Simulation summary

* NaLi4F5 [C2/m]: DFT-HSE06 formation energy -3.0 eV atom⁻¹
* EuNi2P2 [I4/mmm]: DFT-PBE formation energy -0.9 eV atom⁻¹
* Mn10Ir16P3 [P4/mmm]: DFT-r2SCAN formation energy -0.5 eV atom⁻¹
* MgCuGe [P4/nmm]: DFT-PBE formation energy -0.2 eV atom⁻¹
* HgSi2O5 [Cmm2]: r2SCANh formation energy -2.2 eV atom⁻¹
* LiYTe2 [R-3m]: DFT-r2SCAN formation energy -1.5 eV atom⁻¹
* ZrOsTe [F-43m]: DFT-r2SCAN formation energy -0.6 eV atom⁻¹
* MnSbO4 [P2/c]: DFT-PBEsol formation energy -1.5 eV atom⁻¹
* TlSr2MnO5 [P4/mmm]: r2SCAN+U formation energy -2.3 eV atom⁻¹
* full-Heusler ScNi2In: DFT-r2SCAN formation energy -0.5 eV atom⁻¹
* NaRhSi2O6 [C2/c]: r2SCAN+rVV10 formation energy -2.4 eV atom⁻¹
* Sr2ZnP2 [Cmc2_1]: LAK formation energy -1.1 eV atom⁻¹
* SmMg2Pt2Sb3 [P3m1]: DFT-r2SCAN formation energy -0.9 eV atom⁻¹
* SrIn2P2 [R-3m]: DFT-r2SCAN formation energy -0.8 eV atom⁻¹
* Cr4ZnSb4Te [P3m1]: DFT-r2SCAN formation energy -0.2 eV atom⁻¹
* MnFeGe [P4/nmm]: r2SCAN+rVV10 formation energy -0.2 eV atom⁻¹
* TiNb [Cmmm]: DFT-r2SCAN formation energy 0.0 eV atom⁻¹
* Li5BiS4 [R-3m]: r2SCAN+rVV10 formation energy -1.2 eV atom⁻¹
* Li4AgI5 [Cc]: DFT-PBE formation energy -1.0 eV atom⁻¹
* KNaY2Te4 [R-3m]: r2SCAN+rVV10 formation energy -1.6 eV atom⁻¹
* Na3Cd2Cl7 [R-3m]: vdW-DF3-opt2 formation energy -1.5 eV atom⁻¹
* KUOF5 [I4mm]: r2SCAN+rVV10 formation energy -3.4 eV atom⁻¹
* EuGaCl3 [Cmcm]: r2SCAN+rVV10 formation energy -2.0 eV atom⁻¹
* Na2TiTeO6 [R-3]: r2SCANh formation energy -2.1 eV atom⁻¹